1. Si(111) surface with all other sites capped by H, band of the bend of SiH bonded to three Si (4 modes per cell) beside the reacting site before the step SiHCl3(g) → SiHCl2* + Cl* (at two neighbouring top atoms (bare Si and bare Si)), supercell cross-section 1.2 nm²: GGA-PBEsol (remark: not checked against measurements) infrared intensity (per cell, field normal to the surface) 0.0 km/mol